Simulation summary

[LAK on r2SCAN geometries] underdense amorphous InGaZnO4 of density 4.75 g/cm³, Zn atom (bonded to 4 O; 3.27 Å from the defect) at an O vacancy holding one H (charge +1; as H on metal; the missing O was bonded to 2 In and 1 Ga; nearest metals Ga at 1.9 Å, In at 2.4 Å, In at 2.9 Å, Zn at 3.3 Å and Zn at 4.0 Å) (remark: such values missed their lab check; a learned potential made the glass): ⁶⁷Zn quadrupolar coupling constant C_Q = 43.6 MHz